DFT results

orthorhombic intermetallic Y6HgIn5 [No. 65] by MACE-MPA-0 (machine-learned potential) -> lowest Γ-point phonon frequency excluding acoustic modes (imaginary reported as negative) 29.11 cm-1
tetragonal intermetallic Mn2CoPt [No. 123] by DFT-PBEsol (remark: without LO-TO splitting) -> ω_max(Γ) 283 cm-1